HSE06 on r2SCAN geometries predicts that hexagonal GaN (P63mc) with Cl substituting for 6.25% of the N atoms (2.7×10²¹ cm⁻³) (periodic array of neutral dopants, at the undoped r2SCAN lattice, no spin-orbit coupling) (remark: not checked against measurements) has a theoretical band gap of the pristine host of 3.199 eV.